DFT results

Compound; System; Theory; Remark; Thermochemical threshold energy at 0 K [eV]
process MoH2F2(g) + e⁻ → MoHF2(g) + H⁺(g) + 2e⁻; -; B2GP-PLYP-D3(BJ)//ωB97X-D3(BJ); "not checked against measurements; a ground state's spin is unsure"; 16.09
gas-phase reaction e + C2F5 → CF2⁺ + CF3 + 2e; parent molecule: pentafluoroethyl radical; CCSD(T)//ωB97X-D3(BJ); not checked against measurements; 13.78
dissociative electron attachment to gas-phase GeBr2 yielding GeBr⁻ + Br; -; r2SCAN-D4//ωB97X-D3(BJ); not checked against measurements; 2.04
gas-phase dissociative ionization e⁻ + MgEt(NH2) → Mg(NH2)⁺ + C2H5 + 2 e⁻; -; ωB97M-V//ωB97X-D3(BJ); not checked against measurements; 9.50
electron-impact ion-pair formation of Se⁺ and I⁻ from gas-phase SeI; -; ωB97M-V//ωB97X-D3(BJ); not checked against measurements; 8.65
gas-phase dissociative ionization e⁻ + ZnCl(acac) → Zn(acac) + Cl⁺ + 2 e⁻; acac: acetylacetonato; ωB97M-V//ωB97X-D3(BJ); not checked against measurements; 17.61
gas-phase DEA pathway of Hf(SH)3 with Hf(SH)2⁻ as the ionic fragment and SH as the neutral fragment; -; r2SCAN-D4//ωB97X-D3(BJ); not checked against measurements; 2.91
the gas-phase dissociative ionization e⁻ + CH2I2 → CH2I⁺ + I + 2 e⁻; -; r2SCAN-D4//ωB97X-D3(BJ); -; 10.50